Simulation summary

Crystal; System; Functional; Remark; Shortest pseudocubic lattice parameter [Å]; Length of the middle pseudocubic axis [Å]; Maximum pseudocubic lattice parameter [Å]
polar orthorhombic (Pca21) HfO2 with Al on 6.25% of the cation sites and compensating vacancies on 1.56% of the O sites; clamped to the polar phase's (111) plane at +3% biaxial strain, in its own lowest orientation, one quasi-random Hf30Al2O63 cell; LDA; "not checked against measurements; the best-oriented polar phase is strongly distorted"; 5.022; 5.063; 5.165
ZrO2:Ce (9.38 cat%) in the monoclinic P21/c phase; 0 GPa, Zr29Ce3O64 quasirandom supercell, single configuration; r2SCAN; -; 5.203; 5.239; 5.386
cation–anion co-doped tetragonal HfO2 (P42/nmc) with Sc on 12.5% of cation sites and F on 6.25% of anion sites; 0 GPa, Hf28Sc4O60F4 quasirandom supercell, single configuration; HSE06; "not checked against measurements; the tetragonal cell is distorted, and is tetragonal only on average"; 5.064; 5.094; 5.195
monoclinic (P21/c) ZrO2 with Mg on 6.25% of the cation sites and compensating vacancies on 3.12% of the O sites; clamped to the polar phase's (001) plane at -2% biaxial strain, in its own lowest orientation, one quasi-random Zr30Mg2O62 cell; PBEsol; not checked against measurements; 4.955; 5.123; 5.378
Ba-doped, O-deficient tetragonal Hf0.5Zr0.5O2 (P42/nmc) with Ba on 3.12% of cation sites and compensating vacancies on 1.56% of O sites; lattice-matched to the polar phase's (111) plane under +1% biaxial strain, own minimum-energy orientation, cation disorder from a single Zr16Hf15BaO63 SQS; r2SCAN; "not checked against measurements; the tetragonal cell is distorted, and is tetragonal only on average"; 5.144; 5.164; 5.175
Sr-doped m-Hf0.75Zr0.25O2 (P21/c), 6.25 cat% Sr, with 3.12% compensating O vacancies; 0 GPa, Hf23Zr7Sr2O62 quasirandom supercell, single configuration; PBEsol; not checked against measurements; 5.113; 5.222; 5.292
Y-doped, O-deficient tetragonal ZrO2 (P42/nmc) with Y on 6.25% of cation sites and compensating vacancies on 1.56% of O sites; lattice-matched to the polar phase's (001) plane under -3% biaxial strain, own minimum-energy orientation, cation disorder from a single Zr30Y2O63 SQS; r2SCAN+rVV10; not checked against measurements; 4.924; 5.122; 5.228
HfO2, antipolar o-phase (Pbca), Si on 6.25% of cation sites, 1.56% of O sites vacant and uncompensated; 0 GPa, Hf30Si2O63 quasirandom supercell, single configuration; PBEsol; not checked against measurements; 4.981; 5.050; 5.197
Ge-doped tetragonal ZrO2 (P42/nmc) with 25% of the cation sites substituted; 0 GPa, Zr24Ge8O64 quasirandom supercell, single configuration; HSE06; "not checked against measurements; the tetragonal cell is distorted, and is tetragonal only on average"; 5.010; 5.030; 5.293
m-phase ZrO2 with P21/c symmetry; epitaxially strained to the (111) plane of the polar phase at -1% biaxial strain, in its own lowest-energy orientation; r2SCAN+rVV10; "not checked against measurements; the monoclinic phase is strongly distorted"; 5.077; 5.182; 5.384
Eu-doped m-Hf0.5Zr0.5O2 (P21/c), 18.8 cat% Eu, with 4.69% compensating O vacancies; 0 GPa, Hf13Zr13Eu6O61 quasirandom supercell, single configuration; HSE06; not checked against measurements; 5.225; 5.234; 5.363
tetragonal (P42/nmc) HfO2 with Ge on 18.8% of the cation sites; stress-free, one quasi-random Hf26Ge6O64 cell; HSE06; "not checked against measurements; the tetragonal cell is distorted, and is tetragonal only on average"; 4.986; 5.058; 5.284
antipolar orthorhombic (Pbca) ZrO2 with Ge on 3.12% of the cation sites and uncompensated vacancies on 3.12% of the O sites; stress-free, one quasi-random Zr31GeO62 cell; LDA; not checked against measurements; 4.977; 5.041; 5.210
Y+Nb co-substituted ZrO2 with the tetragonal P42/nmc structure (cation-site fractions: 12.5% Y, 12.5% Nb); 0 GPa, Zr24Y4Nb4O64 quasirandom supercell, single configuration; HSE06; not checked against measurements; 5.103; 5.119; 5.200
La-doped m-Hf0.75Zr0.25O2 (P21/c), 6.25 cat% La, with 1.56% compensating O vacancies; 0 GPa, Hf23Zr7La2O63 quasirandom supercell, single configuration; PBEsol; not checked against measurements; 5.127; 5.225; 5.290
antipolar orthorhombic (Pbca) HfO2 with Se on 6.25% of the anion sites; stress-free, Hf32O60Se4 cell; PBEsol; not checked against measurements; 5.067; 5.117; 5.313
antipolar Pbca phase of HfO2 with Sr substituted on 3.12% of the cation sites and 1.56% of the O sites vacant for charge compensation; lattice-matched to the polar phase's (111) plane under -2% biaxial strain, own minimum-energy orientation, cation disorder from a single Hf31SrO63 SQS; r2SCAN+rVV10; not checked against measurements; 4.969; 5.040; 5.196
Cd-doped, O-deficient tetragonal HfO2 (P42/nmc) with Cd on 9.38% of cation sites and compensating vacancies on 4.69% of O sites; 0 GPa, Hf29Cd3O61 quasirandom supercell, single configuration; PBEsol; "not checked against measurements; the tetragonal cell is distorted, and is tetragonal only on average"; 5.085; 5.087; 5.128
t-phase (P42/nmc) Hf0.5Zr0.5O2 with Si dopants on 6.25% of cation sites and non-charge-compensating vacancies on 3.12% of O sites; 0 GPa, Hf15Zr15Si2O62 quasirandom supercell, single configuration; r2SCAN+rVV10; "not checked against measurements; the tetragonal cell is distorted, and is tetragonal only on average"; 5.049; 5.059; 5.183
Hf0.5Zr0.5O2 (Pca2₁) doped with Si at 6.25% of the cation sublattice; lattice-matched to the polar phase's (001) plane under 0% biaxial strain, own minimum-energy orientation, cation disorder from a single Hf15Zr15Si2O64 SQS; LDA; not checked against measurements; 4.965; 4.979; 5.227
antipolar Pbca phase of Hf0.5Zr0.5O2 with Al substituted on 6.25% of the cation sites and 1.56% of the O sites vacant for charge compensation; lattice-matched to the polar phase's (001) plane under -3% biaxial strain, own minimum-energy orientation, cation disorder from a single Hf15Zr15Al2O63 SQS; r2SCAN+rVV10; not checked against measurements; 4.868; 5.083; 5.258
(La, Ge)-codoped HfO2 in the antipolar Pbca structure (12.5% and 6.25% cation substitution, respectively, with compensating vacancies at 3.12% of O sites); 0 GPa, Hf26La4Ge2O62 quasirandom supercell, single configuration; r2SCAN+rVV10; not checked against measurements; 5.063; 5.124; 5.266
Sb-doped m-HfO2 (P21/c), 18.8 cat% Sb, with 4.69% compensating O vacancies; 0 GPa, Hf26Sb6O61 quasirandom supercell, single configuration; PBEsol; not checked against measurements; 5.153; 5.182; 5.378
tetragonal (P42/nmc) ZrO2 with N on 3.12% of the anion sites and H on 3.12% of the anion sites; stress-free, Zr32O60N2H2 cell; HSE06; not checked against measurements; 5.071; 5.078; 5.182